First-principles data

1. ordered Rb0.5K0.5MgBi (space group P4mm, No. 99): r²SCAN unit-cell edge length a 4.942 angstrom, lattice parameter c 8.585 angstrom
2. RhSn2 (space group I4/mcm, No. 140), substitutional Ni impurity at the Sn site, 1 in every 16 substituted: r²SCAN unit-cell edge length a 6.438 angstrom, lattice parameter c 5.651 angstrom, average distance from the dopant site to its 15 nearest neighbors 3.306 angstrom, relative variation of the volume per atom -0.935 %
3. Si3Ti2 (space group P63/mmc, No. 194), substitutional Zr impurity at the Ti site, 1 in every 16 substituted: r²SCAN unit-cell edge length a 3.584 angstrom, lattice parameter c 15.00 angstrom, average distance from the dopant site to its 7 nearest neighbors 2.717 angstrom, relative variation of the volume per atom 0.835 %
4. Au3CsK2Sb2 (space group R-3m, No. 166): r²SCAN unit-cell edge length a 6.419 angstrom, lattice parameter c 21.90 angstrom
5. Ti3Pd5 (space group P4/mmm), As substituting for Ti (next to 10 Pd and 4 Ti), 1 in 12: r²SCAN unit-cell edge length a 3.270 angstrom, lattice parameter c 11.52 angstrom, average distance from the dopant site to its 14 nearest neighbors 2.906 angstrom, relative variation of the volume per atom -0.044 %
6. MgO3V (space group Cmcm, No. 63), substitutional Sb impurity at the Mg site, Sb doping level: 12.5%: r²SCAN unit-cell edge length a 5.269 angstrom, b-axis lattice constant 10.17 angstrom, lattice parameter c 5.243 angstrom, average distance from the dopant site to its 5 nearest neighbors 2.249 angstrom, relative variation of the volume per atom 1.071 %
7. Co3Fe2MnNi6 (space group P2/m, No. 10), substitutional Ag impurity at the Fe site, 1 in every 4 substituted: PBEsol unit-cell edge length a 4.971 angstrom, b-axis lattice constant 3.498 angstrom, lattice parameter c 7.871 angstrom, average distance from the dopant site to its 12 nearest neighbors 2.539 angstrom, relative variation of the volume per atom 2.198 %
8. Pb3S3Se2Sn2 (space group Cm, No. 8): PBEsol unit-cell edge length a 7.246 angstrom, b-axis lattice constant 4.185 angstrom, lattice parameter c 17.26 angstrom, ρ 7.136 g/cm^3, mean distance to the closest neighbouring atom 2.919 angstrom, average distance between Se and its 6 nearest neighbours 3.002 angstrom
9. CuAu-ordered copper indium sulfide, substitutional Bi impurity at the Cu site, 1 in every 8 substituted: r²SCAN unit-cell edge length a 3.987 angstrom, lattice parameter c 5.569 angstrom, average distance from the dopant site to its 4 nearest neighbors 2.806 angstrom, relative variation of the volume per atom 4.260 %
10. AgO8P2Rh (space group C2/m, No. 12): PBEsol unit-cell edge length a 8.010 angstrom, b-axis lattice constant 5.194 angstrom, lattice parameter c 6.966 angstrom
11. rock-salt plutonium monoantimonide, substitutional W impurity at the Pu site, W doping level: 25%: PBEsol unit-cell edge length a 5.957 angstrom, average distance from the dopant site to its 6 nearest neighbors 2.978 angstrom, relative variation of the volume per atom -9.386 %
12. HfMo3Si8Ti4 (space group Pmm2, No. 25), substitutional C impurity at the Si site (site 2 of 4), 1 in every 16 substituted: r²SCAN unit-cell edge length a 3.398 angstrom, b-axis lattice constant 7.431 angstrom, lattice parameter c 9.487 angstrom, average distance from the dopant site to its 12 nearest neighbors 2.741 angstrom, relative variation of the volume per atom -0.308 %
13. ordered Ga0.75Al0.25P0.25As0.75 (space group Pmm2, No. 25), substitutional Hg impurity at the Al site, 1 in every 4 substituted: r²SCAN unit-cell edge length a 3.994 angstrom, b-axis lattice constant 7.962 angstrom, lattice parameter c 5.637 angstrom, average distance from the dopant site to its 4 nearest neighbors 2.557 angstrom, relative variation of the volume per atom 1.165 %
14. In9LaY2 (space group P4/mmm, No. 123), substitutional Sc impurity at the Y site, 1 in every 4 substituted: r²SCAN unit-cell edge length a 4.645 angstrom, lattice parameter c 13.94 angstrom, average distance from the dopant site to its 12 nearest neighbors 3.224 angstrom, relative variation of the volume per atom -1.214 %
15. Co3Fe6Ni2Pt (space group P4/mmm, No. 123), substitutional Zn impurity at the Fe site (site 2 of 3), Zn doping level: 16.7%: PBEsol unit-cell edge length a 2.854 angstrom, lattice parameter c 16.95 angstrom, average distance from the dopant site to its 12 nearest neighbors 2.655 angstrom, relative variation of the volume per atom 1.126 %
16. InGa2Al2Sb5 (space group Cm), Si substituting for Ga (site 1 of 2), 1 in 6: r²SCAN unit-cell edge length a 14.61 angstrom, b-axis lattice constant 4.438 angstrom, lattice parameter c 10.81 angstrom, average distance from the dopant site to its 4 nearest neighbors 2.641 angstrom, relative variation of the volume per atom 0.856 %
17. Al2Au8Mg (space group P-1, No. 2): r²SCAN unit-cell edge length a 4.861 angstrom, b-axis lattice constant 6.026 angstrom, lattice parameter c 7.444 angstrom
18. WMo9Ge6 (space group C2), Nb substituting for Mo (6-fold site), 1 in 18: r²SCAN unit-cell edge length a 11.04 angstrom, b-axis lattice constant 9.846 angstrom, lattice parameter c 4.993 angstrom, average distance from the dopant site to its 6 nearest neighbors 2.620 angstrom, relative variation of the volume per atom 0.494 %
19. AlCTi3 (space group C2/m, No. 12), substitutional Sb impurity at the Ti site, 1 in every 21 substituted: r²SCAN unit-cell edge length a 5.919 angstrom, b-axis lattice constant 5.917 angstrom, lattice parameter c 4.183 angstrom, average distance from the dopant site to its 2 nearest neighbors 2.231 angstrom, relative variation of the volume per atom 1.243 %
20. stannite-type Cu2SiTe4Zn, substitutional Sb impurity at the Zn site, 1 in every 4 substituted: r²SCAN unit-cell edge length a 6.090 angstrom, lattice parameter c 11.83 angstrom, average distance from the dopant site to its 4 nearest neighbors 2.983 angstrom, relative variation of the volume per atom 3.126 %
21. L12 FePt3 (space group Pm-3m, No. 221), substitutional Li impurity at the Pt site, 1 in every 24 substituted: PBEsol (remark: not the ground state) unit-cell edge length a 3.848 angstrom, average distance from the dopant site to its 12 nearest neighbors 2.690 angstrom, relative variation of the volume per atom -0.768 %
22. BaGeIr (space group P213, No. 198): r²SCAN unit-cell edge length a 6.759 angstrom
23. rhombohedral BiAlO3 (space group R3c), Er substituting for Bi, 1 in 8: PBEsol unit-cell edge length a 5.346 angstrom, lattice parameter c 13.17 angstrom, average distance from the dopant site to its 6 nearest neighbors 2.355 angstrom, relative variation of the volume per atom -1.309 %
24. Cu2NiO5Si (space group C2/m, No. 12): r²SCAN unit-cell edge length a 9.317 angstrom, b-axis lattice constant 6.230 angstrom, lattice parameter c 7.925 angstrom